Task: estimate the r2SCAN+U+rVV10 result for triclinic Cu₂AuF₈ in P-1.
Answer: electrons per atom (filled shells, Cu 3d) 8.9, band centre from the Fermi level (filled shells, Cu 3d) -4.58 eV, electrons per atom (filled shells, Au 5d) 8.6, band centre from the Fermi level (filled shells, Au 5d) -3.51 eV, electrons per atom (filled shells, F 2p) 5.6 and band centre from the Fermi level (filled shells, F 2p) -3.66 eV

Q: What does r²SCAN give for orthorhombic Ho₃Ag₄Sn₄ in Immm?
A: The electrons per atom (filled shells, Ho 5d) is 2.1, the band centre from the Fermi level (filled shells, Ho 5d) is -2.30 eV, the electrons per atom (filled shells, Ag 4d) is 9.8, the band centre from the Fermi level (filled shells, Ag 4d) is -5.43 eV, the electrons per atom (filled shells, Sn 5s) is 1.4 and the band centre from the Fermi level (filled shells, Sn 5s) is -7.94 eV.

Task: estimate the r²SCAN result for orthorhombic ZrZnIn in Cmmm.
Answer: electrons per atom (filled shells, In 5p) 2.5 and band centre from the Fermi level (filled shells, In 5p) -2.83 eV

Task: estimate the r²SCAN result for Mn3Co4Sb in I4/mmm.
Answer: electrons per atom (filled shells, Sb 5p) 3.7 and band centre from the Fermi level (filled shells, Sb 5p) -5.06 eV

Task: estimate the r²SCAN result for monoclinic Zr₅Ge₂ in C2/c.
Answer: electrons per atom (filled shells, Zr 4d) 3.1, band centre from the Fermi level (filled shells, Zr 4d) -1.56 eV, electrons per atom (filled shells, Ge 4s) 1.3, band centre from the Fermi level (filled shells, Ge 4s) -8.96 eV, electrons per atom (filled shells, Ge 4p) 3.1 and band centre from the Fermi level (filled shells, Ge 4p) -2.87 eV

Task: estimate the r²SCAN result for monoclinic SrGeV₂O₈ in C2/c.
Answer: electrons per atom (filled shells, Ge 4s) 0.5, band centre from the valence band top (filled shells, Ge 4s) -7.33 eV, electrons per atom (filled shells, Ge 4p) 0.9, band centre from the valence band top (filled shells, Ge 4p) -4.67 eV, electrons per atom (filled shells, V 3d) 2.9 and band centre from the valence band top (filled shells, V 3d) -2.93 eV

Q: What does r²SCAN give for trigonal TaNiP₈ in P-31c?
A: The electrons per atom (filled shells, Ta 5d) is 4.2, the band centre from the Fermi level (filled shells, Ta 5d) is -3.02 eV, the electrons per atom (filled shells, Ni 3d) is 8.7, the band centre from the Fermi level (filled shells, Ni 3d) is -3.19 eV, the electrons per atom (filled shells, P 3p) is 3.4 and the band centre from the Fermi level (filled shells, P 3p) is -4.91 eV.

Q: What does r²SCAN give for tetragonal LaPtAlGe₂ in I4mm?
A: The electrons per atom (filled shells, La 5d) is 2.1, the band centre from the Fermi level (filled shells, La 5d) is -2.95 eV, the electrons per atom (filled shells, La 4f) is 0.2, the band centre from the Fermi level (filled shells, La 4f) is -1.77 eV, the electrons per atom (filled shells, Pt 5d) is 8.9 and the band centre from the Fermi level (filled shells, Pt 5d) is -4.15 eV.

Q: What does r²SCAN give for orthorhombic Sr₅Zr₃F₂₂ in P2₁2₁2?
A: The electrons per atom (filled shells, Zr 4d) is 1.4, the band centre from the valence band top (filled shells, Zr 4d) is -3.05 eV, the electrons per atom (filled shells, F 2p) is 5.6 and the band centre from the valence band top (filled shells, F 2p) is -1.61 eV.

Q: What does r2SCAN+rVV10 give for tetragonal Ba₂Ca₂P₂S in I4/mmm?
A: The electrons per atom (filled shells, Ba 5p) is 6.0, the band centre from the valence band top (filled shells, Ba 5p) is -13.53 eV, the electrons per atom (filled shells, P 3p) is 4.9, the band centre from the valence band top (filled shells, P 3p) is -0.96 eV, the electrons per atom (filled shells, S 3p) is 5.4 and the band centre from the valence band top (filled shells, S 3p) is -3.68 eV.

Task: estimate the r2SCAN+rVV10 result for orthorhombic Ba₃In₂Sb₄ in Pnnm.
Answer: electrons per atom (filled shells, Ba 5p) 6.0, band centre from the valence band top (filled shells, Ba 5p) -13.63 eV, electrons per atom (filled shells, In 5s) 1.2, band centre from the valence band top (filled shells, In 5s) -5.81 eV, electrons per atom (filled shells, In 5p) 1.9 and electrons per atom (filled shells, Sb 5s) 1.7

Task: estimate the r²SCAN result for perovskite LuGaO₃ in Pnma.
Answer: electrons per atom (filled shells, Ga 4p) 0.7, band centre from the valence band top (filled shells, Ga 4p) -3.38 eV, electrons per atom (filled shells, O 2p) 4.9 and band centre from the valence band top (filled shells, O 2p) -1.83 eV

Q: What does r²SCAN give for tetragonal Ti₅In₂Al in I4/mmm?
A: The electrons per atom (filled shells, Ti 3d) is 2.9, the band centre from the Fermi level (filled shells, Ti 3d) is -1.26 eV, the electrons per atom (filled shells, In 5s) is 1.1, the band centre from the Fermi level (filled shells, In 5s) is -6.28 eV, the electrons per atom (filled shells, In 5p) is 2.5 and the band centre from the Fermi level (filled shells, In 5p) is -3.21 eV.

Q: What does r2SCAN+rVV10 give for tetragonal Ra(OH)Br·2H₂O in P4/nmm?
A: The electrons per atom (filled shells, O 2p) is 5.1, the band centre from the valence band top (filled shells, O 2p) is -2.66 eV, the electrons per atom (filled shells, H 1s) is 0.4, the band centre from the valence band top (filled shells, H 1s) is -5.97 eV, the electrons per atom (filled shells, Br 4p) is 5.8 and the band centre from the valence band top (filled shells, Br 4p) is -0.85 eV.

Task: estimate the r²SCAN result for monoclinic LaCeRu₂Sn₂ in Cm.
Answer: electrons per atom (filled shells, La 5d) 2.2, band centre from the Fermi level (filled shells, La 5d) -2.46 eV, electrons per atom (filled shells, La 4f) 0.3, band centre from the Fermi level (filled shells, La 4f) -1.62 eV, electrons per atom (filled shells, Ce 5d) 2.4 and band centre from the Fermi level (filled shells, Ce 5d) -2.62 eV

Q: What does r²SCAN give for tetragonal LaHfPd₆ in P4/mmm?
A: The electrons per atom (filled shells, La 5d) is 2.2, the band centre from the Fermi level (filled shells, La 5d) is -3.14 eV, the electrons per atom (filled shells, La 4f) is 0.3, the band centre from the Fermi level (filled shells, La 4f) is -2.76 eV, the electrons per atom (filled shells, Hf 5d) is 2.7 and the band centre from the Fermi level (filled shells, Hf 5d) is -3.44 eV.

Q: What does r2SCAN+U give for monoclinic Cs₂RbNpCl₆ in P2₁/c?
A: The electrons per atom (filled shells, Cs 5p) is 6.0, the band centre from the valence band top (filled shells, Cs 5p) is -8.16 eV, the electrons per atom (filled shells, Rb 4p) is 6.0, the band centre from the valence band top (filled shells, Rb 4p) is -10.57 eV, the electrons per atom (filled shells, Np 6d) is 1.7 and the electrons per atom (filled shells, Np 5f) is 4.2.

Task: estimate the r²SCAN result for cubic Cs₂TlAlF₆ in Fm-3m.
Answer: electrons per atom (filled shells, Cs 5p) 5.9, band centre from the valence band top (filled shells, Cs 5p) -5.68 eV, electrons per atom (filled shells, Tl 6s) 1.8, band centre from the valence band top (filled shells, Tl 6s) -1.57 eV, electrons per atom (filled shells, Tl 6p) 0.5 and band centre from the valence band top (filled shells, Tl 6p) -3.83 eV

Q: What does r²SCAN give for orthorhombic Ba₂Au₃Bi in Fmmm?
A: The electrons per atom (filled shells, Bi 6p) is 4.3 and the band centre from the Fermi level (filled shells, Bi 6p) is -2.21 eV.

Q: What does r2SCAN+rVV10 give for KNaNpSe3 in P21/m?
A: The electrons per atom (filled shells, K 3p) is 6.0, the band centre from the valence band top (filled shells, K 3p) is -13.18 eV, the electrons per atom (filled shells, Np 6d) is 2.3, the electrons per atom (filled shells, Np 5f) is 3.9, the band centre from the valence band top (filled shells, Np 5f) is -0.88 eV and the electrons per atom (filled shells, Se 4p) is 4.7.

Task: estimate the r²SCAN result for monoclinic InGa₂N₃ in Cc.
Answer: electrons per atom (filled shells, In 5s) 0.8, band centre from the valence band top (filled shells, In 5s) -5.65 eV, electrons per atom (filled shells, In 5p) 1.0, band centre from the valence band top (filled shells, In 5p) -2.97 eV, electrons per atom (filled shells, Ga 4s) 0.8 and band centre from the valence band top (filled shells, Ga 4s) -7.26 eV

Task: estimate the r²SCAN result for tetragonal Ta₄Nb₃Pd in P4/mmm.
Answer: electrons per atom (filled shells, Ta 5d) 3.9, band centre from the Fermi level (filled shells, Ta 5d) -1.91 eV, electrons per atom (filled shells, Nb 4d) 4.3, band centre from the Fermi level (filled shells, Nb 4d) -1.81 eV, electrons per atom (filled shells, Pd 4d) 9.1 and band centre from the Fermi level (filled shells, Pd 4d) -4.12 eV

Task: estimate the r²SCAN result for monoclinic Sr₂GdRuO₆ in P2₁/c.
Answer: electrons per atom (filled shells, Gd 5d) 1.3, band centre from the valence band top (filled shells, Gd 5d) -3.04 eV, electrons per atom (filled shells, Gd 4f) 7.1, band centre from the valence band top (filled shells, Gd 4f) -2.47 eV, electrons per atom (filled shells, Ru 4d) 5.5 and band centre from the valence band top (filled shells, Ru 4d) -4.14 eV

Q: What does r²SCAN give for LaYRuPd in F-43m?
A: The electrons per atom (filled shells, Ru 4d) is 7.5, the band centre from the Fermi level (filled shells, Ru 4d) is -1.40 eV, the electrons per atom (filled shells, Pd 4d) is 9.2 and the band centre from the Fermi level (filled shells, Pd 4d) is -3.21 eV.

Q: What does r²SCAN give for monoclinic SrMg₃Zn₂ in C2/m?
A: The electrons per atom (filled shells, Zn 3d) is 10 and the band centre from the Fermi level (filled shells, Zn 3d) is -7.34 eV.

Task: estimate the r2SCAN+rVV10 result for hexagonal La₆RuBi₂ in P-62m.
Answer: electrons per atom (filled shells, La 5d) 2.2, band centre from the Fermi level (filled shells, La 5d) -1.62 eV, electrons per atom (filled shells, La 4f) 0.2, band centre from the Fermi level (filled shells, La 4f) -1.33 eV, electrons per atom (filled shells, Ru 4d) 7.4 and band centre from the Fermi level (filled shells, Ru 4d) -1.96 eV

Q: What does r²SCAN give for orthorhombic Y₂ScNi in Pnma?
A: The electrons per atom (filled shells, Y 4d) is 2.2, the band centre from the Fermi level (filled shells, Y 4d) is -1.38 eV, the electrons per atom (filled shells, Sc 3d) is 1.7, the band centre from the Fermi level (filled shells, Sc 3d) is -1.25 eV, the electrons per atom (filled shells, Ni 3d) is 8.8 and the band centre from the Fermi level (filled shells, Ni 3d) is -2.18 eV.

Task: estimate the r²SCAN result for hexagonal Cr₄ZnGeN₂ in P-6m2.
Answer: electrons per atom (filled shells, Cr 3d) 4.8, band centre from the Fermi level (filled shells, Cr 3d) -2.61 eV, electrons per atom (filled shells, Zn 3d) 10, band centre from the Fermi level (filled shells, Zn 3d) -7.09 eV, electrons per atom (filled shells, Ge 4s) 1.4 and band centre from the Fermi level (filled shells, Ge 4s) -9.47 eV

Task: estimate the r2SCAN+U result for K3ThU2O9 in P3m1.
Answer: electrons per atom (filled shells, U 6d) 1.7, band centre from the valence band top (filled shells, U 6d) -3.92 eV, electrons per atom (filled shells, U 5f) 2.5, band centre from the valence band top (filled shells, U 5f) -2.25 eV, electrons per atom (filled shells, O 2p) 4.7 and band centre from the valence band top (filled shells, O 2p) -2.82 eV

Task: estimate the r2SCAN+rVV10 result for monoclinic Au₂In₂Se₃S in C2.
Answer: electrons per atom (filled shells, Au 5d) 9.6, band centre from the valence band top (filled shells, Au 5d) -2.97 eV, electrons per atom (filled shells, In 5s) 1.0, band centre from the valence band top (filled shells, In 5s) -5.87 eV, electrons per atom (filled shells, In 5p) 1.6 and electrons per atom (filled shells, Se 4p) 4.5

Q: What does r2SCAN+U give for Mg2Co3O8 in P-1?
A: The electrons per atom (filled shells, Co 3d) is 6.9, the band centre from the valence band top (filled shells, Co 3d) is -3.26 eV, the electrons per atom (filled shells, O 2p) is 5.0 and the band centre from the valence band top (filled shells, O 2p) is -2.85 eV.

Q: What does r²SCAN give for La2Ni2ZnGa3 in Cmmm?
A: The electrons per atom (filled shells, La 5d) is 2.2, the band centre from the Fermi level (filled shells, La 5d) is -2.19 eV, the electrons per atom (filled shells, La 4f) is 0.2, the band centre from the Fermi level (filled shells, La 4f) is -1.44 eV, the electrons per atom (filled shells, Ni 3d) is 8.9 and the band centre from the Fermi level (filled shells, Ni 3d) is -1.88 eV.